At the r²SCAN level, a Zn atom (bonded to 4 O; 3.73 Å from the defect) at an O vacancy (charge 0; the missing O was bonded to 1 In, 1 Ga and 2 Zn; nearest metals Ga at 1.5 Å, In at 1.9 Å, Zn at 2.4 Å, Zn at 2.5 Å and Zn at 3.6 Å) in amorphous InGaZnO4 of low density (5.24 g/cm³) (remark: not checked against measurements; a learned potential made the glass; with the core hole its sign may differ) shows an initial-state Zn 1s binding-energy shift (relative to its element's mean in the defect-free film) of 0.24 eV and an initial-state Zn 1s binding-energy shift (relative to the same atom without the defect) of -0.05 eV.